First-principles data

HSE06 run on orthorhombic HfO2 in Pca2_1, substitutional carbon impurity at the oxygen site (C_O), charge -1, spin 1/2, on the O site with 4 Hf at a mean 2.18 Å, about C1 symmetry, nucleus: Hf with 6 O at 2.04 to 2.28 Å and 1 C at 2.19 Å, 2.19 Å from the atom with the most spin (remark: the electron may be partly the host's own; the isotropic part lacks core polarization) finished: principal ¹⁷⁷Hf hyperfine value (smallest in size) = 52.4 MHz, principal ¹⁷⁷Hf hyperfine value (middle in size) = 55.4 MHz, principal ¹⁷⁷Hf hyperfine value (largest in size) = 76.2 MHz